At the r²SCAN level, Mg<sub>2</sub>Ta<sub>2</sub>Mo<sub>3</sub>N<sub>8</sub> (#63) shows a bulk modulus of 269 GPa.
At the GGA-PBEsol level, hydrogen at an interstitial site in Hf<sub>2</sub>Zr<sub>3</sub>TaC<sub>3</sub>N<sub>3</sub> (#10) shows an E<sub>bind</sub> (single H interstitial) of -1.32 eV, a V(host + one H atom) − V(host) of 2.7 Å^3 and a total magnetic moment of the cell with one extra H atom relative to the pristine cell of 0.00 μ_B.
At the r²SCAN level, the (10-11) facet of La<sub>2</sub>IrTa<sub>3</sub>O<sub>12</sub> (#162) (remark: may be polar) shows a γ<sub>surf</sub> of 1.25 J/m2.
According to r2SCAN+rVV10, In2Se3 (P21/c) has a ΔE<sub>f</sub> of -0.67 eV per atom. When In2Se3 (SOL-A) is measured, the formation enthalpy is -78 kcal/mol (298 K).